DFT results

Q: What does DFT (PBEsol) give for Re substituting for Sn in FeSn2 (I4/mcm) (1 in 16) (remark: not the ground state)?
A: The average DOS within approximately ±0.4 eV of the Fermi level is 0.706 states/eV per atom, the spin polarization near E_F is -22.72 %, the net μ_spin per cell is 12.24 μB and the maximum atom-resolved spin moment is 1.633 μB.

Q: What does r2SCAN meta-GGA give for a neutral Te interstitial in Sc4GaTe2Se (P2/m) (32-atom cell) (remark: doubtful: a label or description may not fit the structure that was computed)?
A: The average DOS within approximately ±0.4 eV of the Fermi level is 0.454 states/eV per atom.

Q: What does PET-OMat-S (machine-learned potential) give for WPt2 (P6/mmm, no. 191)?
A: The atomic volume is 15.6 Å³ per atom.

Task: estimate the HSE06 hybrid DFT result for GaAlNAs (Pmn21, no. 31) (remark: doubtful: it includes the strain energy of another functional's geometry).
Answer: formation energy per atom -0.59 eV per atom

Q: What does DFT (PBEsol) give for Ba2HgP2 (Cmc21, no. 36)?
A: The m_h* (harmonic average over directions) is 0.279 mₑ.

Task: estimate the mBEEF result for a neutral S-on-Se antisite defect (site 2 of 6) in NbMo3S2Se6 (Cm, no. 8) (24-atom cell).
Answer: average DOS within approximately ±0.4 eV of the Fermi level 0.299 states/eV per atom

Task: estimate the r2SCAN meta-GGA result for a free-standing 2D crystal of Mn2NiO8 (P-3, no. 147) (3 layers).
Answer: maximum atom-resolved spin moment 1.496 μB

Q: What does r2SCAN meta-GGA give for In2AlAs3 (P21)?
A: The cell length a is 5.964 Å, the lattice constant b is 5.956 Å and the lattice parameter c is 9.408 Å.

Q: What does PBEsol+D3(BJ) give for the (110) surface of NaAgC2 (P4/mmm) (10.5 Å film)?
A: The electron affinity (EA) is 3.72 eV.

Task: estimate the vdW-DF result for a neutral vacant vanadium site in CsVN2 (Fd-3m, no. 227) (32-atom cell) (remark: doubtful).
Answer: net μ_spin per cell 0.321 μB and maximum atom-resolved spin moment 0.043 μB

Task: estimate the HSE06 hybrid DFT result for the NaLiZnTe2(11-20) surface (P3m1, no. 156) (11.0 Å film).
Answer: surface energy per unit area 0.26 J/m^2

Q: What does SevenNet-l3i5 (machine-learned potential) give for the neutral O self-interstitial in Zr2O (P-3m1, no. 164) (27-atom cell, O-rich) (remark: doubtful: it relaxed to a cell whose proportions differ from the given one's by over 8%)?
A: The E_form is -4.11 eV.

Q: What does DFT (PBEsol) give for a neutral Al-on-Pt antisite in YPt2Al (R-3m) (32-atom cell)?
A: The average DOS within approximately ±0.4 eV of the Fermi level is 0.462 states/eV per atom.

Task: estimate the WC result for the AuCu I(101) surface (15.5 Å film).
Answer: electron work function 5.16 eV

Task: estimate the HSE06 hybrid DFT result for Pt on the Cd site in stannite-type Cu2CdSiTe4 (1 in 4) (remark: doubtful: it includes the strain energy of another functional's geometry).
Answer: ΔE_sub 1.63 eV

Q: What does HSE06 hybrid DFT give for a neutral Si-on-Ge antisite defect (site 1 of 3) in Ge3Si6C (Imm2, no. 44) (50-atom cell, from the pure elements) (remark: doubtful: it includes the strain energy of another functional's geometry)?
A: The E_form is -0.12 eV.